According to PBEsol, SiGeN2O [P21] ((100) biaxial strain, ε = +2%) (remark: without LO-TO splitting) has an ω_max(Γ) of 975 1/cm.
According to PBE, lanthanum hexaboride [Pm-3m] (+4.5% shear deformation between [110] and [001]) (remark: without LO-TO splitting) has an ω_max(Γ) of 1258 1/cm. When unstrained LaB6 (Pm-3m) is measured, the highest zone-centre phonon is 1258 cm⁻¹ (single crystal, A1g mode, highest of the Raman-active modes, Raman scattering).